| compound | system | theory | remark | result |
|---|---|---|---|---|
| hydroxylated α-Al2O3(1-102) (4.1 terminal OH/nm², 4.1 bridging OH/nm²) | surface Al atom (bonded to 5 O, and to Cl of the adsorbate; 1.6 Å below the adsorbate-free surface's top heavy atom) beside reacted SiH2Cl2 (split into ClH2Si (on O) and Cl (on Al)), surface coverage 0.82 nm⁻² | PBEsol ΔSCF on r2SCAN+rVV10 geometries | its lab check passed, but had no case like this; its calibration, in a metal, may not carry over; other products may be lower | binding energy Eb of the aluminum 2p3/2 level with respect to the vacuum level of the surface without adsorbates (calibrated to one measured line) 78.99 eV |
| bare (111)-oriented aluminum surface | surface Al atom (bonded to 9 Al, and to Al of the adsorbate; level with the adsorbate-free surface's top heavy atom; one of 2 alike) beside the adsorbed product of the step AlMe2(OiPr) → AlMe(OiPr)* + Me*, surface coverage 0.91 nm⁻² | r2SCAN ΔSCF on r2SCAN+rVV10 geometries | its lab check passed, but had no case like this; the product may have lower forms | BE(Al 2p3/2) relative to the Fermi edge with single-line experimental calibration 72.39 eV; Al 2p3/2 binding energy shift relative to the substrate peak -0.26 eV; initial-state part of BE(Al 2p3/2) − BE(substrate Al 2p3/2) -0.26 eV; Al 2p3/2 final-state shift vs. the substrate line 0.00 eV |